| formula | space group | system | functional | remark | result |
|---|---|---|---|---|---|
| Mg3PdAl3Ge2 | P-62m | - | PBEsol | - | C33 128.1 GPa; C44 41.64 GPa; Voigt-Reuss-Hill Poisson ratio ν_VRH 0.277; longitudinal sound speed in the polycrystalline material 5.670 km/s; S-wave velocity of the polycrystalline material 3.148 km/s; elastic Debye temperature θ_D 402.2 K |
| In5Ga3Se5S3 | Cm | - | PET-OMat-S+D3(BJ) (machine-learned potential) | - | bulk modulus K 29 GPa |
| Sr4P2ClBr | P2/m | K dopant on a Sr site (K_{Sr}) (next to 1 Br, 2 Cl and 3 P), substitution level 1/16 | HSE12s | - | calculated largest energy gap near the Fermi level 1.330 eV; calculated gap between the highest occupied and lowest unoccupied levels 0.359 eV; net spin magnetisation per cell 1 μ_B; maximum local spin moment 0.343 μ_B |
| NaAlSe2 | C2/m | neutral Se monovacancy (V_{Se}) (3-fold site), 32-atom supercell, referenced to the pure elements | HSE06 | - | defect formation enthalpy ΔH_f 3.6 eV |
| Cs2AuMnBr6 | I4/mmm | neutral Au self-interstitial (Au_{i}), calculated in a cell of 30 atoms | LDA | - | calculated gap between the highest occupied and lowest unoccupied levels 0.000 eV |
| ZrSnO4 | C2/c | (001) face, 5.7 Å thick film | LDA | - | ionization potential (IP) 6.0 eV |
| Sr2Ag2NiO2Se2 | I4/mmm | - | r²SCAN | - | V/N 18 Å^3/atom |
| L12 CrPd3 | - | - | PBEsol | - | lattice parameter a 3.845 Å |
| Mg5Zn4 | I4/mmm | (100) face, 17.5 Å thick film | BEEF-vdW | - | E_vac − E_F 3.8 eV |
| NbMoN | P4/nmm | (101) face, 11.4 Å thick film | r²SCAN | - | surface formation energy 3.4 J/m^2 |
| Ti3CrRu4 | P4/mmm | neutral Cr monovacancy (V_{Cr}), calculated in a cell of 32 atoms | PBEsol+DMFT | - | largest screened d-shell local moment in the paramagnetic phase 1.856 μ_B; max. instantaneous d moment 2.657 μ_B |
| AgCu2PS4 | Pmn2_1 | Sn dopant on a S site (Sn_{S}) (site 1 of 3), substitution level 1/16 | r²SCAN | - | lattice parameter a 7.575 Å; b lattice parameter 6.413 Å; lattice parameter c 6.249 Å; average distance from the dopant site to its 4 nearest neighbors 2.611 Å; ΔV_atom/V_atom 2.749 % |
| silicon(II) sulfide | Cmc2_1 | free-standing 2D crystal, N = 4 layers | rVV10 | doubtful: the cells may differ in a second way, such as a distortion that only some of them made, so their differences needn't come from the stated change | ionization potential (IP) 5.0 eV |
| InAl3P4 | P-4m2 | - | r²SCAN | - | calculated largest energy gap near the Fermi level 1.868 eV; calculated gap between the highest occupied and lowest unoccupied levels 1.868 eV |
| Zr7TiO4 | P3m1 | - | PBEsol | - | density of electronic states g(E) within roughly 0.4 eV on either side of the Fermi level 0.429 states/eV per atom; formation energy referenced to the P-3m1 phases of Ti2O and Zr2O 23.87 meV/atom |
| Co2AlSi2 | P-3m1 | Mn dopant on an Al site (Mn_{Al}), substitution level 1/6 | PBEsol | - | energy of substitution 1.1 eV |
| Pb4HgSe5 | C2/m | - | r²SCAN | - | average distance between Pb and its 6 nearest neighbours 3.076 Å |
| Sr2GeTe4 | Ama2 | Sb dopant on a Te site (Sb_{Te}) (site 3 of 3), substitution level 1/16 | r²SCAN | - | lattice parameter a 11.02 Å; b lattice parameter 11.32 Å; lattice parameter c 8.096 Å; average distance from the dopant site to its nearest neighbor 2.615 Å; ΔV_atom/V_atom -0.896 % |
| RbAlS2 | C2 | - | r²SCAN | - | lattice parameter a 12.40 Å; b lattice parameter 7.212 Å; lattice parameter c 5.833 Å; cell angle beta (conventional cell) 98.00 deg |
| anti-CdI2-type ditantalum carbide | - | Pb dopant on a Ta site (Pb_{Ta}), substitution level 1/18 | r2SCAN+SOC | - | density of electronic states g(E) within roughly 0.4 eV on either side of the Fermi level 0.252 states/eV per atom |
| Cs2PdTe2 | Immm | (010) face, 12.3 Å thick film | r²SCAN | - | electron affinity (EA) 3.6 eV |
| SnGe3Si2N8 | C2/m | neutral Ge monovacancy (V_{Ge}) (6-fold site), calculated in a cell of 28 atoms | r²SCAN | - | net spin magnetisation per cell 4 μ_B; maximum local spin moment 0.598 μ_B |
| GaAl2As3 | Pmn21 | (100) surface, 10.0 Å film | PBEsol | - | calculated energy gap 0.7 eV |
| BaMgAu | P31m | neutral Mg antisite on the Ba site (Mg_{Ba}), 27-atom supercell, referenced to the pure elements | r²SCAN | - | defect formation enthalpy ΔH_f 0.7 eV |